First-principles data

a-SiO₂ (4.1 OH/nm²), reaction O-H* + Hf(NMe2)4 → O-Hf(NMe2)3* + HNMe2 (Hf(NMe2)4 = tetrakis(dimethylamido)hafnium) at a full inhibitor layer of dichlorodimethylsilane (bound by SiMe2Cl2 + H* → SiC2H6Cl* + HCl; 2.8 per nm²), 1.45 nm² slab cell, gas phase at 10 Pa / transition-state theory on rev-vdW-DF2//r²SCAN+rVV10 (remark: not checked against measurements; from a constrained structure, not a true saddle; one patch of a glass that a learned potential made; the slab has a lower form; with estimated vibrations) / log10 of the site-normalized net reaction rate in s⁻¹ at 150 °C, with competing channels neglected: -2.6 / log10 of the site-normalized net reaction rate in s⁻¹ at 250 °C, with competing channels neglected: -3.1 / log10 of the site-normalized net reaction rate in s⁻¹ at 350 °C, with competing channels neglected: -3.4